monoclinic HfO2, Ba substitutional on Hf adjacent to a missing O atom, O site in a shell of 3 Hf, mean radius 2.08 Å, charge states 0 and -1 with net moments of 0 μB and 1 μB respectively by HISS → ΔQ in the one-dimensional configuration coordinate diagram (0/-1) 4.21 amu^½ Å, peak atomic displacement for the 0/-1 charge-state pair 0.40 angstrom
diamond cubic Si, substitutional C dopant adjacent to Fe in an interstitial position, total spin moment of 3 μB in the +1 charge state and 2 μB in the 0 charge state, with a metastable structure in the +1 charge state by r2SCAN (remark: the pair isn't bound at some charges) → ΔQ in the one-dimensional configuration coordinate diagram (+1/0) 1.23 amu^½ Å, peak atomic displacement for the +1/0 charge-state pair 0.09 angstrom
4H-SiC, Mg substitutional on Si adjacent to a C self-interstitial, Si_k site, net magnetic moment 1 μB when the charge is -1 and 0 μB when it is -2 by HISS → ΔQ in the one-dimensional configuration coordinate diagram (-1/-2) 0.88 amu^½ Å, peak atomic displacement for the -1/-2 charge-state pair 0.08 angstrom
HfZrO4 in Pc, Sc on Hf's site next to interstitial H, net spin 1 μB at charge +1 and 0 μB at charge 0, in a metastable form at charge +1 by r2SCAN (remark: one charge would lose its carrier to a band) → ΔQ in the one-dimensional configuration coordinate diagram (+1/0) 2.16 amu^½ Å, peak atomic displacement for the +1/0 charge-state pair 0.14 angstrom